Simulation summary

- clean hexagonal La2O3(0001), O atom (bonded to H and C, and to La of the surface; donating an H bond to O) of intact adsorbed MeOH, θ = 0.83 nm⁻²: r2SCAN ΔSCF on r2SCAN+rVV10 geometries (remark: its lab check passed, but had no case like this; the substrate's O line converged slowly; at best metastable, as a reacted form is lower) initial-state O 1s chemical shift referenced to the substrate signal 1.93 eV